silicon, In-vacancy complex (In$_{\mathrm{Si}}$–V$_{\mathrm{Si}}$), charge -1, spin 1, about D3d symmetry, nucleus: Si with 4 Si at 2.36 to 2.38 Å, 3.94 Å from the atom with the most spin, mean of 6 alike
functional: DD-PBE0 on HSE06 geometries
remark: the isotropic part lacks core polarization
Si-29 contact hyperfine constant: -4.94 MHz
anisotropic ²⁹Si hyperfine constant b (A∥ = a + 2b): -0.88 MHz